At the DFT-PBEsol level, the band of the torsion of OH bonded to Si (the 3rd highest in wavenumber of 3 such; one mode per cell) at the reacting site after the step Si-O-H* + HfCl4 → Si-O-HfCl3* + HCl (earlier: SiCl4 binds at O-H and loses Cl as HCl, then H2O replaces the grafted group's Cl with OH, releasing HCl (three times)) on SiO₂(101) (α-cristobalite, 4.9 single silanols/nm²) (lateral cell size 1.6 nm²) (remark: such values missed their lab check in r2SCAN+rVV10; the product may have lower forms; less sure, as it couples to atoms that were held) shows an ω_harm of 548 cm^-1.